Computed values

Ti4GaCuZn6 (P2/m), 1 + 1 superlattice | r²SCAN | D(E) averaged from about 0.4 eV below to about 0.4 eV above EF: 0.440 states/eV per atom | spin polarization P close to the Fermi level: 3.35 % | max. atomic spin moment ms: 1.185 μB
MnPtNi2 (I-4m2) | LDA (remark: not the ground state) | D(E) averaged from about 0.4 eV below to about 0.4 eV above EF: 1.606 states/eV per atom | spin polarization P close to the Fermi level: 26.17 % | max. atomic spin moment ms: 3.111 μB
CaYSeS (P4mm), 4 + 4 superlattice | r2SCAN+SOC | D(E) averaged from about 0.4 eV below to about 0.4 eV above EF: 0.295 states/eV per atom
orthorhombic YNiPtB2C (Cmmm, no. 65), superlattice, 2/2 stacking | r2SCAN+rVV10 | ΔEf: -0.65 eV per atom
InGaAsSb (P2221) | r²SCAN (remark: doubtful) | n at 193 nm: 1.010
GdCu2 (Imma) | PBEsol | total magnetic moment per atom: 2.39 μB/atom
orthorhombic Zn2TaN3 (Cmc21, no. 36) | PBEsol | direction-averaged hole mass mh (harmonic mean): 1.349 m_0
MgSnSe2 (P4/mmm), 1 + 1 superlattice | PBEsol | density: 5.279 g/cm3 | average distance from each atom to its closest neighbor: 2.866 Å | unit-cell edge length a: 4.064 Å | unit-cell edge length c: 5.732 Å | average distance between Sn and its 6 nearest neighbours: 2.871 Å | average distance between Mg and its 6 nearest neighbours: 2.871 Å
LaYC4 (P4/mmm), 1 + 1 superlattice | LDA | D(E) averaged from about 0.4 eV below to about 0.4 eV above EF: 0.300 states/eV per atom
orthorhombic Hf2Ir3Ni3 (Pmmm, no. 47) | r²SCAN | unit-cell edge length a: 3.853 Å | b-axis length: 3.869 Å | unit-cell edge length c: 7.561 Å | density: 16.35 g/cm3 | average distance from each atom to its closest neighbor: 2.690 Å | average distance between Hf and its 12 nearest neighbours: 2.711 Å
trigonal ordered BaAl0.5Ga0.5SnH (P3m1, no. 156), superlattice, 1/1 stacking | r2SCAN+D3(BJ) (remark: doubtful: it includes the strain energy of another functional's geometry) | ΔEf: -0.62 eV per atom
tetragonal Cu2CdGeSe2S2 (P-42m, no. 111), superlattice, 2/2 stacking | PET-OMAD-S (machine-learned potential) | arithmetic mean of the Voigt and Reuss shear moduli: 23.90 GPa | VRH-averaged elastic modulus E: 64.36 GPa | νH: 0.346 | vL (polycrystal): 4.377 km s⁻¹ | vt (polycrystal): 2.122 km s⁻¹ | θD from elastic constants: 257.8 K